First-principles data

the (100) In8Al surface in I4/mmm (5.1 Å thick film) was studied in DFT-LDA (remark: doubtful: it includes the strain energy of another functional's geometry), where its surface energy equals 0.65 J/m^2.